Ga₂TiMg (space group P4/mmm, #123) (uniaxial strain ε = +1.6% along [001]) was studied in GGA-PBEsol, where its frequency of the lowest Γ-point optical mode (negative values denote imaginary frequencies) equals 147.6 cm-1.

ZrSn2S6 (space group R-3) (on the lattice of ZrSn2Se6) was studied in rVV10, where its frequency of the lowest Γ-point optical mode (negative values denote imaginary frequencies) equals -53.46 cm-1.

SnNbTiHf (space group P4mm, #99) was studied in HSE06, where its frequency of the lowest Γ-point optical mode (negative values denote imaginary frequencies) equals 124.0 cm-1.

Nb₂GeC MAX phase (space group P6₃/mmc, #194) was studied in GGA-PBEsol, where its frequency of the lowest Γ-point optical mode (negative values denote imaginary frequencies) equals 101.9 cm-1.

Al₃Ti₄ (space group P6/mmm, #191) (shear strain of +1.5% between the [11̄00] and [0001] directions) was studied in HSE06, where its frequency of the lowest Γ-point optical mode (negative values denote imaginary frequencies) equals 154.3 cm-1.

CaPbWO6 (space group P312) was studied in r²SCAN, where its frequency of the lowest Γ-point optical mode (negative values denote imaginary frequencies) equals -30.82 cm-1, its one-third of the trace of the high-frequency dielectric tensor equals 4.950, its n∞ (orientational average) equals 2.225 and its birefringence Δn (ne − no) equals -0.563.

Within GGA-PBEsol, AlGaPSb (space group P4̄m2, #115) is found to have a frequency of the lowest Γ-point optical mode (negative values denote imaginary frequencies) of 54.44 cm-1, a direction-averaged lattice contribution to the thermal conductivity at room temperature of 19.76 W/mK, an in-plane (⊥ c) lattice thermal conductivity at room temperature of 22.74 W/mK, a κL along the c axis at room temperature of 13.80 W/mK and a mean κ_lat of the monoisotopic crystal at room temperature of 20.23 W/mK.

Within r²SCAN, Ga₄BSb₅ (space group I4̄, #82) is found to have a frequency of the lowest Γ-point optical mode (negative values denote imaginary frequencies) of 75.52 cm-1, a direction-averaged lattice contribution to the thermal conductivity at room temperature of 23.45 W/mK, an in-plane (⊥ c) lattice thermal conductivity at room temperature of 22.88 W/mK, a κL along the c axis at room temperature of 24.57 W/mK and a mean κ_lat of the monoisotopic crystal at room temperature of 23.82 W/mK.

Within SevenNet-0 (machine-learned potential), Na3AgI3Br (space group Pm-3m) is found to have a frequency of the lowest Γ-point optical mode (negative values denote imaginary frequencies) of -43.39 cm-1.

Within vdW-DF3-opt1, LaSc2In3 (space group P4/mmm) is found to have a frequency of the lowest Γ-point optical mode (negative values denote imaginary frequencies) of 71.27 cm-1.

Within HSE06, GaAlPAs (space group R3m) (-3% uniaxial strain along [0001], other dimensions held) is found to have a frequency of the lowest Γ-point optical mode (negative values denote imaginary frequencies) of 76.25 cm-1.

Within MACE-MPA-0 (machine-learned potential), Ti3WAl4 (space group C2) is found to have a frequency of the lowest Γ-point optical mode (negative values denote imaginary frequencies) of 82.67 cm-1.

Hg₄Mg₂Se₃S₃ (space group P1, #1) was studied in GGA-PBEsol, where its frequency of the lowest Γ-point optical mode (negative values denote imaginary frequencies) equals 24.27 cm-1.

AlGaCdSSe₃ (space group P1, #1) ((001) biaxial strain, ε = +1%) was studied in r²SCAN, where its frequency of the lowest Γ-point optical mode (negative values denote imaginary frequencies) equals 66.05 cm-1.

Ga₂Br₄ICl (space group Cm, #8) was studied in rVV10, where its frequency of the lowest Γ-point optical mode (negative values denote imaginary frequencies) equals 56.09 cm-1.

V2TaNbC4 (space group Pmmm) was studied in PET-OMAD-S (machine-learned potential), where its frequency of the lowest Γ-point optical mode (negative values denote imaginary frequencies) equals 21.09 cm-1.

Within MACE-MPA-0 (machine-learned potential), WVHf (space group P4/nmm, #129) is found to have a frequency of the lowest Γ-point optical mode (negative values denote imaginary frequencies) of 54.10 cm-1.

Within SevenNet-l3i5 (machine-learned potential), NiTl₂Br₅ (space group I4mm, #107) (remark: doubtful: it relaxed to a cell whose proportions differ from the given one's by over 8%) is found to have a frequency of the lowest Γ-point optical mode (negative values denote imaginary frequencies) of 20.90 cm-1.

Within r²SCAN, fergusonite NbLaO₄ (space group C2/c, #15) (+2.4% (001) biaxial strain, out-of-plane dimension fixed) is found to have a frequency of the lowest Γ-point optical mode (negative values denote imaginary frequencies) of 91.97 cm-1, a one-third of the trace of the high-frequency dielectric tensor of 4.271 and a n∞ (orientational average) of 2.067. As measured, unstrained NbLaO4 (fergusonite, C2/c) has a refractive index of 2.187 (single crystal, greatest principal value).

Ir2Cu2Ni (space group C2/m) was studied in HSE06, where its frequency of the lowest Γ-point optical mode (negative values denote imaginary frequencies) equals 64.82 cm-1.

Within BEEF-vdW, Cu₅Ag (space group P4/mmm, #123) (at a pressure of 5 GPa) is found to have a frequency of the lowest Γ-point optical mode (negative values denote imaginary frequencies) of 81.66 cm-1.

Within rVV10, Sn₂Ge₃SeTe₄ (space group R3m, #160) ((112̄0) biaxial strain, ε = -0.8%) is found to have a frequency of the lowest Γ-point optical mode (negative values denote imaginary frequencies) of 31.03 cm-1.

GaZnBa (space group P6₃/mmc, #194) was studied in r²SCAN, where its frequency of the lowest Γ-point optical mode (negative values denote imaginary frequencies) equals 54.12 cm-1.

Na₅NCl₂ (space group R3̄m, #166) was studied in PET-MAD-S 1.6 (machine-learned potential), where its frequency of the lowest Γ-point optical mode (negative values denote imaginary frequencies) equals 77.02 cm-1.